## Ni<sub>4</sub>CuAuAl<sub>10</sub> (C2)
EAM (force field) results
polycrystalline transverse sound velocity: 2.645 km/s
Debye characteristic temperature from elastic data: 356.9 K